| Formula | Symmetry | Case | Functional | Remark | Result |
|---|---|---|---|---|---|
| hydroxylated monoclinic HfO$_2$($\bar{1}$11) surface (2.3 terminal OH/nm², 2.3 bridging OH/nm²) | - | C atom (in C2H7N, which has no bond to the surface; bonded to 3 H and N; one of 2 alike) of reacted Zr(NMe2)4 (split into C6H18N3Zr (on Hf and O) and C2H7N (with H from the slab, with no bond to the surface)), coverage 0.76 per nm² | r²SCAN+rVV10 | other products may be lower | shortest bond length C-H 1.09 Å; longest bond length C-H 1.10 Å; bond length C-N 1.45 Å; height above the adsorbate-free surface's top heavy atom 2.3 Å |
| gaseous WH(SiH3O)F4 | - | - | ωB97X-D3(BJ) | - | dipole moment 4.38 D |
| polar orthorhombic (Pca21) Hf0.5Zr0.5O2 with Y on 6.25% of the cation sites and compensating vacancies on 1.56% of the O sites | - | clamped to the polar phase's (111) plane at 0% biaxial strain, in its own lowest orientation, one quasi-random Hf15Zr15Y2O63 cell | r2SCAN | not checked against measurements | energy relative to the polar Pca21 film 0.0 meV per formula unit |
| borosilicate glass with four B to 15 Si (modelled as Si30B8O72) | - | reaction Si-O + H2O → Si-OH + H-O of one molecule with one Si-O bond, lowest found in a search over such bonds | r²SCAN+rVV10 | barely checked against measurements; the glass is a bond-switching model; probably about 0.2 eV too low, to judge by coupled cluster on molecules | transition-state energy (relative to the free gas and the empty glass) 0.34 eV |
| wurtzite zinc(II) oxide | - | complex formed by a N-for-O substitution and interstitial Li, charge 0, atom: Li with 2 O at 1.91 Å, 1 N at 1.93 Å and 6 Zn at 2.40 to 2.41 Å, part of the defect | HSE06 ΔSCF on r²SCAN geometries | such values missed their lab check, which had only other elements | core-level Li 1s binding-energy shift (relative to Li on Zn's site at charge -1) 1.57 eV |
| gaseous TiF4(C2H4)⁺ | - | doublet, in loosely held pieces, cation of: (ethylene)tetrafluorotitanium | ωB97X-D3(BJ) | - | shortest Ti-F distance 1.724 Å; shortest Ti-C distance 4.002 Å |
| amorphous Cu$_{50}$Zr$_{50}$ with one added Cu atom | - | relaxed from the largest voids, mean over sites | PBEsol on r²SCAN geometries | not checked against measurements; a learned potential made the glass | solution energy (against bulk Cu) 0.06 eV |
| clean (101) surface of anatase TiO$_2$ | - | top Ti atom (originally bonded to 5 O) carrying 2 acac (the surface has 2 H on its O atoms), 1.55 nm² cell | r²SCAN+rVV10 | a state may be metastable | Bader charge of the Ti atom 2.35 e; total Bader charge of the ligands -1.18 e; outward displacement of the Ti atom 1.59 Å; length of the Ti atom's shortest bond to the surface 1.78 Å; number of the Ti atom's remaining bonds to the surface 3 |
| gaseous PbF2 | - | name: lead difluoride | ωB97M-V without VV10//ωB97X-D3(BJ) | - | dipole moment 5.05 D |
| electron-induced dipolar dissociation of gaseous BBr$_2$(SH) into Br⁻ and BBr(SH)⁺ | - | - | CCSD(T)//ωB97X-D3(BJ) | not checked against measurements | thermochemical threshold energy at 0 K 8.04 eV |
| diffusion of the Rh self-interstitial along the coincidence interface of RhAl(110) with O-terminated α-quartz SiO2(0001) | - | matched at 10:6 surface cells, rotated by 0°, SiO2 strained by 0.9% and -1.1% | RPBE | the same calculation in r2SCAN missed its lab check; an idealized interface; metastable, as the host can rebuild around the defect | migration barrier (along [001]) 3.13 eV |
| TaC | Fm-3m | B trapped at a vacancy of C, B next to 6 Ta, including the vacancy's formation, B taken from B2H6 with release of H2, removed C referred to the pure element | PBEsol on rescaled r²SCAN geometries | not checked against measurements | solution energy (without zero-point energy) 0.05 eV; solution energy (with zero-point energy from r2SCAN) -0.26 eV |
| gaseous Fe(hfac)3 | - | hfac: hexafluoroacetylacetonato | PBE0-D3(BJ) | a ground state's spin is unsure | energy of the doublet relative to the sextet 66.2 kJ/mol; energy of the quartet relative to the sextet 80.8 kJ/mol |
| TiBr$_4$* → TiBr$_3$* + Br* on Si-terminated C54-TiSi$_2$(111) with 17.6 Ti/nm² preadsorbed | - | 1.36 nm² cell | rev-vdW-DF2 | - | Ti-Br distance in the transition state (breaking bond) 3.28 Å; magnitude of the transition state's imaginary frequency (rigid slab) 37 cm-1; net Bader charge on the adsorbate in the transition state -2.03 e; zero-point correction to the forward barrier -0.01 eV |
| gas-phase reaction Hf(SMe)4 → Hf(SMe)3 + SMe | - | - | PBE0-D3(BJ) | - | Hf-S distance to the leaving ligand in the reactant 2.402 Å; total Wiberg-Mayer bond order to the leaving ligand 1.06; relaxed force constant of the bond that breaks 198 N/m; Bader charge on the leaving ligand in the reactant -0.55 e; electronic dissociation energy to unrelaxed fragments 418 kJ/mol |
| one Mo atom adsorbed on Si(111) with each topmost Si atom capped by a single Cl | - | - | PBEsol | the same calculation in r2SCAN+rVV10 missed its lab check on barriers; it has partly or wholly broken a bond of the surface; assumes that the spin changes freely along the path | hopping diffusion barrier in the easiest direction 1.345 eV |